DFT results

[HSE06+D3] monoclinic ZrHf2SSe5 (Cm), -1% biaxial strain in the (001) plane: calculated minimum direct band gap = 1.984 eV, E_strain = 2.420 meV atom⁻¹, mean in-plane stress σ_∥ (positive = tensile) = -1.466 GPa
[r2SCAN+D3(BJ)-ATM] trigonal NbHfLaO6 (P-31c), +0.5% biaxial strain in the (0001) plane: frequency of the lowest Γ-point optical mode (negative values denote imaginary frequencies) = 66.77 cm^-1, orientationally averaged electronic relative permittivity ε_r,∞ = 4.328, n_∞ (orientational average) = 2.080, refractive index difference n_e − n_o = -0.189
[DFT-PBEsol] hexagonal Hf4SiC2S (P-6m2): frequency of the lowest Γ-point optical mode (negative values denote imaginary frequencies) = 71.98 cm^-1, phonon contribution to the basal-plane electrical resistivity at 300 K = 34.52 μΩ cm, phonon-limited resistivity along the c axis at 300 K = 56.26 μΩ cm, λ = 0.653, mean free path of electrons at 300 K = 5.159 nm
[DFT-PBEsol] MgGaAlSeSTe2 (P1): formation energy from the elements = -0.70 eV/atom